{"formula": "K₃Ag₄F₁₂", "sg": "Im-3", "xc": "r2SCAN meta-GGA", "mean interband ε2 from 800 to 2500 nm": 6.1}
{"formula": "HgOsBr6", "sg": "C2/c", "case": "189Os Mössbauer spectrum", "xc": "r²SCAN+rVV10", "isomer shift against a source of ¹⁸⁹Ir (Os) [mm/s]": 0.94}